Computed values

Task: estimate the PW91 result for a neutral Co interstitial in CoNi3Si8 (space group Pm-3m) (24-atom cell, from the pure elements).
Answer: formation energy 0.17 eV

Task: estimate the PET-MAD-S 1.6+D3(BJ) (machine-learned potential) result for the neutral point defect Ti_{Hf} in hafnium titanate (space group I4̄m2) ((001) biaxial strain ε = -1.6%, 30-atom cell, relative to the pure elements).
Answer: formation energy 1.07 eV

Task: estimate the GGA-PBEsol result for Si7Ge (space group P-43m).
Answer: V/N 20.4 Å³ per atom

Task: estimate the GGA-PBEsol result for Al₂CoIr (space group P4/mmm).
Answer: a-axis lattice constant 2.921 Å and unit-cell edge length c 5.796 Å

Q: What does GGA-PBE give for the zirconium titanate (0 0 1) surface (space group P2/c) (slab thickness = 7.7 Å)?
A: The ionization potential is 6.20 eV.

Task: estimate the GGA-PBEsol result for the Al₃Ga₂As₄Sb (112̄0) surface (space group R3m) (slab thickness = 6.1 Å).
Answer: mean nearest-neighbor separation 2.464 Å, height difference between the highest and lowest nuclei in the film 4.934 Å and minimum distance between any two atoms 2.427 Å

Task: estimate the GGA-PBE result for the Mo₂W₂NbTa (0 1 0) surface (space group Amm2) (slab thickness = 4.5 Å).
Answer: electronic density of states near the Fermi level (within about 0.2 eV) 1.160 states/eV per atom

Task: estimate the HSE06@PBE result for the zinc blende carborundum (1 1 0) surface (H-terminated 9.3 Å slab).
Answer: electron affinity (EA) 2.70 eV